We ran PBE0 on the Ga_{Zr}–Al_{Zr} pair in baddeleyite (zirconia) (remark: the host may rearrange around Al_Zr–Ga_Zr(+1); the host may rearrange around Al_Zr(+1)) and found that its Eb (positive = bound) for (Al_{Zr}-Ga_{Zr})⁺¹ formed from Al_{Zr}⁺¹ + Ga_{Zr}⁰ is 1.71 eV.
When N on Zn's site in orthorhombic ZnSiN2 (Pna21) is calculated with DD-RSH-CAM, the trap level Et − Ev (−2/−1) is 4.39 eV, the trap depth Ec − Et (−2/−1) is 1.10 eV, the trap level Et − Ev (−3/−2) is 4.71 eV and the trap depth Ec − Et (−3/−2) is 0.78 eV.
We ran DFT-r2SCAN on the Cr4ZnCuSe8 (110) surface (F-43m) (terminated by CuZnCr2Se4 over 2 Se) and found that its work function φ is 5.42 eV.
We ran r2SCAN+rVV10 on Ta2O11Se2 (R-3m) and found that its layer thickness d (between outermost atomic centres) is 9.07 Å, its strain ε of the layer when freed from the bulk is 0.0 %, its basal spacing of the crystal is 8.30 Å and its shortest interlayer contact is 3.10 Å.
When the Cr4GeTe8 (111) surface (F-43m) (terminated by half a plane of Cr over Ge) is calculated with r2SCAN+rVV10, the work function φ is 4.62 eV.
When a small hole polaron in BiSrO3 (C2/c) is calculated with DFT-r2SCAN (remark: no self-trapped carrier was found), the polaron self-trapping energy is 0.00 eV.
When N_{O} in strontium lanthanum gallate (SrLaGaO4) (I4mm) (Wyckoff 4b, (x, y, z) = (0, 0.5, 0.15)) is calculated with r2SCAN with HSE06 band edges (remark: further charges may be stable), the PL FWHM (300 K, electron capture, initial charge 0) is 0.60 eV.
When N_{Se} in Ge3TeSe2 (P3m1) (Wyckoff 1b, x = 1/3, y = 2/3, z = 0.8, at the chemical potential limit most favourable to the defect) is calculated with r2SCAN+rVV10 with HSE06 band edges, the E_form at the VBM (q = 0) is 2.16 eV and the E_form at the VBM (q = -1) is 2.16 eV.
We ran r2SCAN with HSE06 band edges on Ga_{Si} in β-silicon nitride (P6_3/m) (remark: further charges may be stable) and found that its PL FWHM (300 K, electron capture, initial charge 0) is 0.60 eV.
We ran r2SCAN with HSE06 band edges on H_{i} in wurtzite-stannite copper cadmium tin sulfide (under the most favorable growth conditions for the defect) (remark: further charges may be stable) and found that its E_form at the VBM (q = +1) is 0.81 eV and its E_form at the VBM (q = -1) is 2.86 eV.
We ran DFT-r2SCAN on the Al4BaSb2O12 (101) surface (I4/m) (terminated by Al over 2 O) and found that its surface energy per unit area is 1.72 J m-2.
When the IrTa3Zr2 (0001) surface (P6_3/mmc) (terminated by Zr over 3 Ta) is calculated with DFT-r2SCAN, the work function φ is 3.04 eV.